Ru2PtMn (Pmmm) was studied in MACE-MPA-0 (machine-learned potential), where its volume equals 14.0 Å³/atom.